Compound	Symmetry	Case	Method	Result
Nb₃Ru	Cmcm, No. 63	-	PET-OMAD-S (machine-learned potential)	volume per atom 16 Å³/atom
VMo4	R-3m	(0001) surface, 8.9 Å film	mBEEF	vacuum work function 4.0 eV